{"formula": "Li₂Rh₂H₃", "sg": "Cmmm", "case": "(1 0 0)-oriented surface", "xc": "r2SCAN", "work function Φ [eV]": 3.14}